Pbcn V2C(111) on Fm-3m MgO(100) was studied in r2SCAN+rVV10 with HSE06 band edges (remark: this method failed a lab check: a barrier's change between two metals on one substrate), where its Schottky barrier to the conduction band equals 2.32 eV and its Schottky barrier to the valence band equals 4.38 eV.
Within HSE06 + SOC, the interface of Hg0.3125Cd0.6875S0.4375Te0.5625 with MgSeTe (Te content 56.25%), pseudomorphic on GaSb(001) is found to have a CBO (MgSe0.4375Te0.5625 relative to Hg0.3125Cd0.6875S0.4375Te0.5625) of 1.518 eV, a VBO (Hg0.3125Cd0.6875S0.4375Te0.5625 relative to MgSe0.4375Te0.5625) of 0.571 eV, a theoretical Eg(Hg0.3125Cd0.6875S0.4375Te0.5625) of 0.725 eV and a theoretical Eg(MgSe0.4375Te0.5625) of 2.814 eV.
Within r²SCAN, TiIr on CdZnTe2(110) is found to have an interface energy per unit area of 1.12 J m⁻².
Within r2SCAN+rVV10, orthorhombic ScAlO3 (110)/trigonal SrMg2Sb2 (10-11) is found to have a W_sep of 1.15 J m⁻², a shortest interatomic distance across the interface of 1.99 Å and an interface dipole potential of -1.00 eV.
Within HSE06 + SOC, Zn0.8125Mg0.1875Se/Zn0.1875Mg0.8125S0.75Se0.25 on GaAs(001) is found to have a CBO (Zn0.1875Mg0.8125S0.75Se0.25 relative to Zn0.8125Mg0.1875Se) of 0.315 eV, a VBO (Zn0.8125Mg0.1875Se relative to Zn0.1875Mg0.8125S0.75Se0.25) of 0.989 eV, a theoretical Eg(Zn0.8125Mg0.1875Se) of 2.490 eV and a theoretical Eg(Zn0.1875Mg0.8125S0.75Se0.25) of 3.794 eV.
tetragonal SrNb4O6 (001)/tetragonal Sr2ZnN2 (001) was studied in r2SCAN+rVV10, where its shortest interatomic distance across the interface equals 2.25 Å and its interface dipole potential equals 2.48 eV.
Al0.5625Ga0.4375N/Al0.1875Ga0.8125N on GaN(10−10) was studied in HSE06 + SOC, where its CBO (Al0.1875Ga0.8125N relative to Al0.5625Ga0.4375N) equals -0.388 eV, its theoretical Eg(Al0.5625Ga0.4375N) equals 4.117 eV and its theoretical Eg(Al0.1875Ga0.8125N) equals 3.503 eV.
Within r²SCAN, Ga in place of Si at the interface of CoSi2(110) on Si(110) (1.59×10¹⁴ per cm²) (remark: the contact is strongly strained; the reference site may not be converged; an idealized interface; this method failed its lab check) is found to have an energy change on moving the impurity from bulk silicon to the interface of -0.68 eV, a ΔE_seg (CoSi2 bulk → interface) of -0.61 eV and a transfer energy from bulk Si to bulk CoSi2 of -0.07 eV.
orthorhombic KAs (001)/tetragonal Ga2AsP (100) [zincblende (110)] was studied in r2SCAN+rVV10, where its W_sep equals 0.32 J m⁻², its shortest interatomic distance across the interface equals 3.16 Å and its interface dipole potential equals -2.11 eV.
a CuTe/AlN (0001) Schottky junction was studied in r2SCAN with HSE06 band edges (remark: this method failed its lab check), where its Schottky barrier to the conduction band equals 1.69 eV and its Schottky barrier to the valence band equals 3.92 eV.
cubic PbSe (100)/6H SiC (10-10) was studied in r2SCAN+rVV10, where its shortest interatomic distance across the interface equals 2.00 Å.
a V3Si/Si (100) Schottky junction, with S segregated at the interface was studied in r2SCAN with HSE06 band edges (remark: this method failed its lab check), where its Schottky barrier to the conduction band equals 0.44 eV and its Schottky barrier to the valence band equals 0.68 eV.
Cm B4C(010) on Fm-3m CdO(100) was studied in r2SCAN+rVV10, where its W_sep equals 3.26 J m⁻², its shortest interatomic distance across the interface equals 1.39 Å and its interface dipole potential equals 0.91 eV.
Within r2SCAN with HSE06 band edges, a HfN/InAlP2 (001) Schottky junction (remark: this method failed a lab check: a barrier's change between two contacts on one III–V crystal; this method failed a lab check: a barrier's change between two nitrides or other such compounds on Si or Ge) is found to have a Schottky barrier to the conduction band of 1.31 eV and a Schottky barrier to the valence band of 0.92 eV.
Within HSE06 + SOC, the interface of InAs with AlGaSb (Al content 68.75%), pseudomorphic on Al0.375Ga0.625Sb(001) is found to have a CBO (Al0.6875Ga0.3125Sb relative to InAs) of 1.421 eV, a VBO (InAs relative to Al0.6875Ga0.3125Sb) of -0.289 eV, a theoretical Eg(InAs) of 0.232 eV and a theoretical Eg(Al0.6875Ga0.3125Sb) of 1.364 eV.
the Li (110)/Sr-terminated SrHfO3 (010) interface was studied in r2SCAN+rVV10 (remark: this method failed a lab check: a work of adhesion's change between two substrates), where its W_sep equals 0.97 J m⁻², its work of adhesion (lesser of the work of separation and twice the metal surface energy) equals 0.97 J m⁻² and its contact angle equals 40 degrees.